With PBEsol ΔSCF on r2SCAN geometries, we obtain for the H interstitial next to the H interstitial in wurtzite BeO (#186) (charge 0, atom: Be with 1 H at 1.61 Å and 4 O at 1.62 to 1.72 Å, 1.6 Å from the defect) (remark: such values missed their lab check, which had only other elements) a core-level Be 1s binding-energy shift (relative to the perfect crystal) of 0.42 eV.